Computed values

When TlCuSe₂ (I4̄2d, no. 122) (+0.75% (001) biaxial strain) is calculated with HSE, the calculated bandgap is 0.00 eV.